Simulation summary

compound; space group; theory; result
NaLiPaSe₃ (sodium lithium protactinium selenide); P2₁/m, #11; r2SCAN+rVV10 shifted to the HSE06 gap; "principal refractive index at 589 nm (29° from a) 2.39; n (λ = 589 nm, E at 26° to b) 2.60; refractive index at 589 nm at 39° to the c axis 2.65"
Ba₂MgAl₂As₄ (barium magnesium aluminum arsenide); C2/m, #12; r2SCAN+rVV10 shifted to the HSE06 gap; "refractive index for 589 nm light polarised parallel to the b-axis 3.43; principal refractive index at 589 nm (3° from a) 3.73; refractive index n for 589 nm light polarised almost normal to the a–b plane 4.12"
Ba₄MgSi₂N₆; Fddd, #70; r2SCAN shifted to the HSE06 gap; "a-axis refractive index at 589 nm 2.41; refractive index for 589 nm light polarised parallel to the b-axis 2.36; n (E ∥ c, λ = 589 nm) 2.45"
CaFeTaO₅ (calcium iron tantalum oxide); C2/c, #15; r2SCAN+U shifted to the HSE06 gap; "refractive index at 589 nm at 21° to the c axis 2.03; principal refractive index at 589 nm (45° from a) 2.07; refractive index for 589 nm light polarised parallel to the b-axis 2.08"
hexagonal Li₃P; P6₃/mmc, #194; r2SCAN shifted to the HSE06 gap; "n(E ⊥ c) at 589 nm 2.70; n (E ∥ c, λ = 589 nm) 2.80"
Sc2Se5O13; P-1; r2SCAN+rVV10 shifted to the HSE06 gap; "refractive index at 589 nm at 38° to the c axis 2.00; n (λ = 589 nm, E at 28° to b) 2.08; principal refractive index at 589 nm (41° from a) 2.11"
Bi₂O₂(SO₃); P1, #1; r2SCAN shifted to the HSE06 gap + spin-orbit coupling; "refractive index at 589 nm at 48° to the c axis 2.28; n (λ = 589 nm, E at 32° to b) 2.40; refractive index at 589 nm at 42° to the c axis 2.51"
BiGaTeO₆; P312, #149; r2SCAN shifted to the HSE06 gap; "n(E ⊥ c) at 589 nm 2.16; n (E ∥ c, λ = 589 nm) 2.17"
CaMg₃GeN₄; I4₁/a, #88; r2SCAN shifted to the HSE06 gap; "n(E ⊥ c) at 589 nm 2.26; n (E ∥ c, λ = 589 nm) 2.19"
Cs₂SiOSe₂; C2/m, #12; r2SCAN+rVV10 shifted to the HSE06 gap; "refractive index for 589 nm light polarised parallel to the b-axis 1.82; refractive index at 589 nm at 58° to the c axis 1.90; principal refractive index at 589 nm (17° from a) 2.06"
Bi₃TiSbO₉; P2₁, #4; r2SCAN shifted to the HSE06 gap + spin-orbit coupling; "n (E ∥ c, λ = 589 nm) 2.38; refractive index for 589 nm light polarised parallel to the b-axis 2.40; n(589 nm) for E ⊥ bc 2.43"
CaMo₂O₄ (calcium molybdenum oxide); Pnma, #62; r2SCAN+U shifted to the HSE06 gap; "a-axis refractive index at 589 nm 2.36; refractive index for 589 nm light polarised parallel to the b-axis 2.50; n (E ∥ c, λ = 589 nm) 2.41"
BaAg₂SnF₈ (barium silver tin fluoride); P2/m, #10; r2SCAN shifted to the HSE06 gap; "refractive index at 589 nm at 33° to the c axis 1.57; refractive index for 589 nm light polarised parallel to the b-axis 1.58; principal refractive index at 589 nm (40° from a) 1.58"
C₁₇H₁₇BrClNO₃; P1̄, #2; r2SCAN+rVV10 shifted to the HSE06 gap; "principal refractive index at 589 nm (20° from a) 1.77; refractive index at 589 nm at 30° to the c axis 1.78; n (λ = 589 nm, E at 50° to b) 1.83"
Mn₃FeSn₂(PO₄)₆; P1, #1; r2SCAN+U shifted to the HSE06 gap; "n (λ = 589 nm, E at 56° to b) 0.99; principal refractive index at 589 nm (3° from a) 1.09; refractive index at 589 nm at 43° to the c axis 1.80"
CuHg2BS4; I-4; r2SCAN shifted to the HSE06 gap; "n(E ⊥ c) at 589 nm 3.37; n (E ∥ c, λ = 589 nm) 2.98"
NaNpBr5; C2/c; r2SCAN+rVV10 shifted to the HSE06 gap; "refractive index at 589 nm at 54° to the c axis 1.87; refractive index for 589 nm light polarised parallel to the b-axis 1.98; principal refractive index at 589 nm (29° from a) 1.99"
Li₂GeS₃; Cmc2₁, #36; r2SCAN shifted to the HSE06 gap; "a-axis refractive index at 589 nm 2.21; refractive index for 589 nm light polarised parallel to the b-axis 2.17; n (E ∥ c, λ = 589 nm) 2.24"
Fr₃NbF₈ (francium niobium fluoride); I4̄2m, #121; r2SCAN shifted to the HSE06 gap; "n(E ⊥ c) at 589 nm 1.60; n (E ∥ c, λ = 589 nm) 1.62"
LiWSb₂O₈; Cmmm, #65; r2SCAN+U shifted to the HSE06 gap; "a-axis refractive index at 589 nm 2.33; refractive index for 589 nm light polarised parallel to the b-axis 2.21; n (E ∥ c, λ = 589 nm) 2.27"
Li2Ta2O3F6; P3121; r2SCAN shifted to the HSE06 gap; "n(E ⊥ c) at 589 nm 1.68; n (E ∥ c, λ = 589 nm) 1.60"
CsTlUCl₆ (cesium thallium uranium chloride); P3̄1c, #163; r2SCAN+U shifted to the HSE06 gap; "n(E ⊥ c) at 589 nm 1.76; n (E ∥ c, λ = 589 nm) 1.71"
CsRbNa₂I₄ (cesium rubidium sodium iodide); P2/m, #10; r2SCAN+rVV10 shifted to the HSE06 gap; "refractive index for 589 nm light polarised parallel to the b-axis 1.82; a-axis refractive index at 589 nm 1.82; n(589 nm, E ⊥ ab) 1.83"
Ba2FeN2; C2/m; r2SCAN shifted to the HSE06 gap; "principal refractive index at 589 nm (62° from a) 2.96; refractive index for 589 nm light polarised parallel to the b-axis 2.97; refractive index at 589 nm at 25° to the c axis 3.33"